hydroxylated wurtzite ZnO(0001), with 5.6 bridging OH per nm², surface Zn atom (bonded to 5 O, and to Cl of the adsorbate; 1.0 Å below the adsorbate-free surface's top heavy atom) beside intact adsorbed BCl3, coverage 0.92 per nm² by r²SCAN ΔSCF on r²SCAN+rVV10 geometries (remark: its lab check passed, but had no case like this; the slab has an unscreened polarization field; at best metastable, as a reacted form is lower; a bond of the surface opens) -> final-state (screening) part of the Zn 2p3/2 shift (relative to the substrate's own line) 0.43 eV